| Crystal | System | Method | Remark | Formation energy w.r.t. Ru(s) + CH4(g) + H2(g) [eV] |
|---|---|---|---|---|
| Ru(dmbd) adsorbed on Ru(10-11) | dmbd: 2,3-dimethylbutadiene | RPBE//rev-vdW-DF2 | the same calculation in rev-vdW-DF2 missed its lab check | 6.30 |